Within DFT (r2SCAN), a neutral niobium antisite on the hafnium site (NbHf) in Hf2NbC3 (space group P-3m1, trigonal) (supercell of 24 atoms) is found to have an average outward movement of the atoms coordinating the defect site of -0.025 Å and a maximum host-atom displacement of 0.027 Å.
A neutral Ni vacancy (site 1 of 3) in Mg2LaNi9 (space group R-3m) (36-atom cell) was studied in DFT (r2SCAN), where its average outward movement of the atoms coordinating the defect site equals -0.029 Å and its maximum host-atom displacement equals 0.056 Å.
Within DFT (r2SCAN), a neutral missing nitrogen atom (VN) (site 2 of 3) in Ga4N3As (space group Pmn2_1, orthorhombic) (supercell of 32 atoms) is found to have an average outward movement of the atoms coordinating the defect site of -0.090 Å and a maximum host-atom displacement of 0.189 Å.
Within DFT (r2SCAN), a neutral Mo vacancy in NbW6Mo (space group P4/mmm) (32-atom cell) is found to have an average outward movement of the atoms coordinating the defect site of -0.027 Å and a maximum host-atom displacement of 0.027 Å.
Within DFT (r2SCAN), a neutral Ga-on-Ag antisite in Ag3GaBi3S8 (space group R-3m) (30-atom cell) is found to have an average outward movement of the atoms coordinating the defect site of -0.198 Å and a maximum host-atom displacement of 0.258 Å.
Within r2SCAN+D3(BJ), a neutral Te vacancy (3-fold site) in TeAs2 (space group P-3m1) (63-atom cell) is found to have an average outward movement of the atoms coordinating the defect site of -0.096 Å and a maximum host-atom displacement of 0.096 Å.
A neutral missing aluminum atom (VAl) (site 2 of 3) in In2Al3PSb4 (space group Imm2, orthorhombic) (supercell of 50 atoms) was studied in DFT (r2SCAN), where its average outward movement of the atoms coordinating the defect site equals 0.013 Å and its maximum host-atom displacement equals 0.272 Å.
A neutral O vacancy in Hg5O4Br2 (space group Ibam) (44-atom cell) was studied in DFT (PBEsol), where its average outward movement of the atoms coordinating the defect site equals -0.381 Å and its maximum host-atom displacement equals 0.480 Å.